{"compound": "single Cu atom adsorbed on the Co(0001) surface at 1/4 ML N coverage", "method": "RPBE", "remark": "the added element's arrangement is assumed", "shortest adatom–Co bond length at the saddle point of the hop with the lowest activation energy [Å]": 2.36, "zTS − z_top(clean) for the lowest-barrier hop [Å]": 0.99, "Bader charge at the transition state of the lowest-barrier hop [e]": 0.25, "magnitude of the Hirshfeld atomic spin population N↑ − N↓ of the adatom at the easiest hop's saddle point [μB]": 0.05}